Calculated properties

With r2SCAN+rVV10, we obtain for AlTi4N3(0001) [P63/mmc] on top of TaN(100) [Fm-3m] a work of interfacial separation of 3.87 J/m^2, a shortest nearest-neighbour distance across the interface of 2.01 Å and a work function difference (AlTi4N3 minus TaN) of 1.79 eV.